Computed values

RhBa (Cmcm) by r²SCAN => average QTAIM atomic volume of Ba 30.1 Å³, average QTAIM atomic volume of Rh 30.8 Å³
RuW3 (Pm-3n) by r²SCAN => average QTAIM atomic volume of W 15.1 Å³, average QTAIM atomic volume of Ru 16.5 Å³
GaTeSe2 (P1) by r²SCAN+rVV10 => average QTAIM atomic volume of Ga 15.3 Å³, average QTAIM atomic volume of Te 31.7 Å³, average QTAIM atomic volume of Se 33.0 Å³
VMnAl2 (F-43m) by r²SCAN => average QTAIM atomic volume of V 13.1 Å³, average QTAIM atomic volume of Mn 16.2 Å³, average QTAIM atomic volume of Al 13.1 Å³